crystal  symmetry  theory  formation energy [eV per atom]
dehydrated dioptase (CuSiO3)  -  r2SCAN meta-GGA  -2.07
KTlI2 (potassium thallium iodide)  Cm, #8  r2SCAN meta-GGA  -1.20